Simulation summary

Within rev-vdW-DF2, the band of the C-C stretch of CH bonded to two C and Hf (mixed with the bend of CH bonded to two C and Hf; the higher in wavenumber of 2 such; 4 modes per cell) at the reacting site after the step O-H* + HfCp2Cl2 → O-Hf(C5H5)2Cl* + HCl on α-cristobalite SiO₂(101) surface with 4.9 single silanol groups per nm² (1.6 nm² cell) (remark: such values missed their lab check in r2SCAN+rVV10; the product may have lower forms) is found to have a mean harmonic wavenumber weighted by IR intensity of 1365 cm-1.